Simulation summary

| compound | case | functional | remark | EB(C 1s) (adsorbate-free surface E_vac = 0, calibrated to one experimental line) [eV] |
|---|---|---|---|---|
| a-HfO2 with OH coverage of 6.7 nm⁻² | C atom (in a molecule with no bond to the surface; bonded to H, C and S; one of 2 alike) of intact adsorbed thiophene, coverage = 0.84/nm2 | r2SCAN ΔSCF on r2SCAN+rVV10 geometries | its lab check passed, but had no case like this; one small patch, and a learned potential made the glass | 289.63 |
| α-cristobalite SiO2(101) with 4.9 NH2 per nm² | C atom (in CHO; bonded to H and O, and to N of the surface) of reacted CO (turned into CH2NO (with NH2 from the slab, on Si)), coverage 0.61 per nm² | PBEsol ΔSCF on r2SCAN+rVV10 geometries | its lab check passed, but had no case like this; one of several forms of this termination; the surface is metastable, as it has a lower form; other products may be lower; less sure, as electrons probably drifted into a level that the hole pulls down | 292.24 |